crystal & case & method & remark & lower limit of log10 of the uptake rate on W(110) over that on HfO2 (150 °C) & lower limit of log10 of the uptake rate on W(110) over that on HfO2 (250 °C) & upper limit of log10 of the uptake rate on W(110) over that on HfO2 (150 °C) & upper limit of log10 of the uptake rate on W(110) over that on HfO2 (250 °C) \\
\hline
bare W(110) vs. a-HfO₂ (6.7 OH/nm²) & initial uptake of tetrakis(dimethylamido)hafnium after the inhibitor (dimethylamino)trimethylsilane (100 Pa; a full layer wherever it stays), precursor pressure of 10 Pa & transition-state theory on optB88-vdW//r2SCAN+rVV10 (no better than guessing on published processes) & r2SCAN+rVV10 missed its lab check on sticking probabilities; first steps on ideal surfaces, not a film's selectivity; one patch of a glass that a learned potential made; the limits are for a further step that takes 1 s or no time; this approach missed its lab check on selectivity; uptake on HfO2 is rough; uptake on W(110) may be too high & -9.8 & -7.8 & 3.1 & 2.4 \\